When Hf2TaZr3N6 [R32, no. 155] is calculated with r²SCAN-L, the mean density of states in a window of roughly ±0.4 eV centred on EF is 0.308 states/eV per atom. We ran HSE06 on Sr2CdAgIn2 [Cm] and found that its mean density of states in a window of roughly ±0.4 eV centred on EF is 0.344 states/eV per atom and its frequency of the highest optical mode at Γ in the computed cell is 147.6 1/cm. We ran r2SCAN on Ag2Au2Sn [Cm, no. 8] and found that its mean density of states in a window of roughly ±0.4 eV centred on EF is 0.276 states/eV per atom, its frequency of the highest optical mode at Γ in the computed cell is 130.8 1/cm and its mixing enthalpy with respect to I4/m Ag4Sn and I4/m Au4Sn is -46.43 meV atom⁻¹. We ran PBEsol on Ag3PoF [Pm-3m, no. 221] and found that its mean density of states in a window of roughly ±0.4 eV centred on EF is 0.199 states/eV per atom. When TaRhAuMn [I-4m2, no. 119] is calculated with PBEsol, the mean density of states in a window of roughly ±0.4 eV centred on EF is 0.636 states/eV per atom, the polycrystalline shear modulus in the Voigt-Reuss-Hill approximation is 100.8 GPa, the aggregate Young's modulus Y (VRH) is 262.4 GPa, the frequency of the highest optical mode at Γ in the computed cell is 217.6 1/cm, the maximum spin magnetic moment on a single atom is 2.904 μB and the Poisson's ratio (Voigt–Reuss–Hill average) is 0.302. We ran r2SCAN on PdAl5 [I4/mcm, no. 140] and found that its mean density of states in a window of roughly ±0.4 eV centred on EF is 0.249 states/eV per atom. When hP12-WB2 [P63/mmc] is calculated with r²SCAN+SOC, the mean density of states in a window of roughly ±0.4 eV centred on EF is 0.260 states/eV per atom. When Hf2ZrGa3Al6 [Fmmm, no. 69] ((001) biaxial strain, ε = -0.8%) is calculated with r²SCAN+SOC, the mean density of states in a window of roughly ±0.4 eV centred on EF is 0.289 states/eV per atom, the energy relative to the unstrained structure is 2.092 meV atom⁻¹ and the avg. in-plane stress (+ = tension) is -2.502 GPa. When NbRu2In [I4/mmm, no. 139] is calculated with optB88-vdW, the mean density of states in a window of roughly ±0.4 eV centred on EF is 0.266 states/eV per atom. We ran vdW-DF3-opt2 on Ti2RhAl8 [P4/mmm, no. 123] and found that its mean density of states in a window of roughly ±0.4 eV centred on EF is 0.459 states/eV per atom. When TaV3Rh4 [I4/mmm, no. 139] is calculated with PBEsol, the mean density of states in a window of roughly ±0.4 eV centred on EF is 1.040 states/eV per atom, the polycrystalline shear modulus in the Voigt-Reuss-Hill approximation is 102.5 GPa, the aggregate Young's modulus Y (VRH) is 271.3 GPa, the frequency of the highest optical mode at Γ in the computed cell is 268.0 1/cm, the mixing enthalpy with respect to P4/mmm VRh and P4/mmm TaRh is 13.92 meV atom⁻¹ and the Poisson's ratio (Voigt–Reuss–Hill average) is 0.324. We ran r²SCAN-L on LaSi2 [P6/mmm, no. 191] and found that its mean density of states in a window of roughly ±0.4 eV centred on EF is 0.620 states/eV per atom.